- TlLaCdSe3 (Cmcm): r²SCAN+rVV10 Tl-site V_zz -3.93 ×10²¹ V/m², η of the EFG at Tl 0.62, La-site V_zz 5.86 ×10²¹ V/m², η of the EFG at La 0.68, magnitude of e²qQ/h at the La site 29.2 MHz, highest ν_NQR(La) 5.95 MHz
- tetragonal ordered Zr0.5Ti0.5Ag2 (P4/mmm): r2SCAN meta-GGA mean net atomic charge of Zr from Bader analysis 1.46 e, mean net atomic charge of Ti from Bader analysis 1.34 e, mean net atomic charge of Ag from Bader analysis -0.70 e
- monoclinic V2Au (C2/m): r2SCAN meta-GGA K_0 154 GPa
- orthorhombic Cu2HfGe (Cmcm): r2SCAN meta-GGA absorptive part ε_2 of the interband dielectric function averaged from 800 to 2500 nm 25
- orthorhombic Ca2BiNbO6 (Cmc21): r2SCAN meta-GGA hole effective mass along [001] 2.1 m0, m_h* (∥ b) 7.1 m0, m_h* (∥ a) 17 m0
- CaAsP (C2): r2SCAN meta-GGA average Bader volume of Ca 14.5 Å^3, average Bader volume of As 27.7 Å^3, average Bader volume of P 26.5 Å^3
- monoclinic ordered BaAu3Ga0.5Al0.5 (C2/m): r2SCAN meta-GGA color coordinate L* 79, redness (a*) 5, color parameter b* 1, chroma (C*_ab) 5
- LaRuGeSi2 (I4mm): r2SCAN meta-GGA plasma energy 4.06 eV, root-mean-square Fermi velocity 5.49 ×10⁵ m/s, ρ_0λ product 17.8 ×10⁻¹⁶ Ω m², minimum plasma frequency 3.63 eV, largest principal value of ω_p 4.81 eV, electrical resistivity times electron mean free path (ρ·λ) for transport along the best axis 12.8 ×10⁻¹⁶ Ω m²